When NbCu2Ir (space group P4/mmm) is calculated with PBE, the heat of formation is -0.04 eV per atom.